Calculated properties

detailed balance with unit sticking on rev-vdW-DF2 run on HCl* on Mo(321) (remark: this method missed its lab check on binding energies; some starts fell apart, so it may be short-lived) finished: log10 of the desorption rate constant in s⁻¹ (200 °C) = 10.5, log10 of the desorption rate constant in s⁻¹ (300 °C) = 11.2, log10 of the desorption rate constant in s⁻¹ (400 °C) = 11.6